Computed values

1. alpha-cristobalite SiO₂ (101) surface carrying 4.9 × 10¹⁴ NH₂/cm², band of the symmetric N-H stretch of weakly hydrogen-bonded NH2 bonded to Si (the lower in wavenumber of 2 such; one mode per cell) at the reacting site before the step N-H* + Hf(NEtMe)4 → N-Hf(NEtMe)3* + HNEtMe, 1.6 nm² supercell: r2SCAN+rVV10 (remark: not checked against measurements; one of several forms of this termination) out-of-plane IR intensity per cell 4.6 km/mol
2. otherwise H-passivated (110) surface of Si, band of the bend of GeH bonded to Si (one mode per cell) at the reacting site after the step GeH3* → GeH* + H2(g) (at two bonded surface atoms (Si-GeH3 and Si-H)), 1.3 nm² supercell: rev-vdW-DF2 (remark: not checked against measurements; the product may have lower forms) out-of-plane IR intensity per cell 1.5 km/mol